Simulation summary

crystal; space group; case; method; remark; result
Ga3AlP4; P-1, no. 2; point defect P_i⁰, 32-atom cell; DFT-PBEsol; doubtful; "total spin moment per cell 0.310 μ_B; largest local magnetic moment (spin contribution) 0.068 μ_B"
Ca8Y; I4/mmm, no. 139; point defect Y_Ca⁰ (next to 10 Ca and 2 Y), 27-atom cell; DFT-PBEsol; -; electronic density of states near the Fermi level (within about 0.4 eV) 1.474 states/eV per atom
BaMg2Au; Cmcm, no. 63; (001) face, 8.4 Å film; PBEsol+D3; -; electron work function 3.24 eV
YSc2Te4; C2/m, no. 12; (001) face, 12.8 Å film; DFT-r2SCAN; -; electronic density of states near the Fermi level (within about 0.2 eV) 0.535 states/eV per atom
Fe6CoPt; Pmmm, no. 47; point defect Ru_Co, 1 in 4; MACE-MPA-0 (machine-learned potential); -; substitution energy E_sub 0.48 eV
Ca4GeTe5; I4; -; DFT-PBEsol; -; formation energy from the elements -1.31 eV per atom
GaAl4N2P3; I-4m2, no. 119; -; r2SCAN+D3(BJ); -; V/N 15.6 A^3/atom
Zr2VSi2; P4/mbm, no. 127; (100) face, 9.9 Å film; DFT-PBEsol; -; magnetization M 0.30 μB/atom